DFT results

With Boltzmann equation in the hybrid HSE06, we obtain for zircon ThGeO4 (temperature: 300) an average κ_L at 300 K (HSE06, BTE) of 11.43 W/m-K, a smallest principal value of the HSE06 BTE lattice thermal conductivity tensor at 300 K of 10.81 W/m-K, a κ_L anisotropy (max/min) at 300 K from the HSE06 phonon BTE of 1.17, a HSE06-BTE average phonon linewidth normalized by frequency at 300 K of 1.24 % and a wave-like tunneling fraction of κ_L at 300 K from the Boltzmann transport equation with HSE06 of 2.49 %.